CuSr$_{2}$O$_{2}$Cl [R-3m, rhombohedral]
functional: r²SCAN
bulk modulus: 56 GPa